{"formula": "ordered Sn0.4Si0.5Ge0.1", "sg": "Imm2", "xc": "r2SCAN+rVV10", "formation enthalpy [eV per atom]": 0.1}
{"formula": "HfIrAl", "sg": "F-43m", "xc": "r2SCAN", "formation enthalpy [eV per atom]": -0.8}
{"formula": "BeCuAgGeS4", "sg": "I-4", "xc": "HSE06", "formation enthalpy [eV per atom]": -0.5}
{"formula": "Cu2CdSnS2Se2", "sg": "C2", "xc": "AM05", "formation enthalpy [eV per atom]": -0.4}
{"formula": "Fr2Li2Hg2Te3Se", "sg": "C2", "xc": "vdW-DF-cx", "remark": "doubtful: it includes the strain energy of another functional's geometry", "formation enthalpy [eV per atom]": -0.8}
{"formula": "LaZrN2 (lanthanum zirconium nitride)", "sg": "R-3m", "xc": "MS0", "formation enthalpy [eV per atom]": -1.6}
{"formula": "Hf2Nb2Ga intermetallic", "sg": "I4/mmm", "xc": "HSE06", "formation enthalpy [eV per atom]": -0.2}
{"formula": "C3Ge2Si", "sg": "P3m1", "xc": "PBEsol+D3(BJ)", "formation enthalpy [eV per atom]": 0.2}
{"formula": "Mg2RuIn intermetallic", "sg": "P6_3/mmc", "xc": "vdW-DF-cx", "remark": "doubtful: it includes the strain energy of another functional's geometry", "formation enthalpy [eV per atom]": 0.0}
{"formula": "BaMgO2", "sg": "P4/nmm", "xc": "r2SCAN", "formation enthalpy [eV per atom]": -2.9}
{"formula": "MgInAlO4 (magnesium indium aluminum oxide)", "sg": "R3m", "xc": "r2SCAN+rVV10", "remark": "doubtful: it includes the strain energy of another functional's geometry", "formation enthalpy [eV per atom]": -2.8}
{"formula": "ZrRuPdGa", "sg": "F-43m", "xc": "HSE06", "formation enthalpy [eV per atom]": -0.8}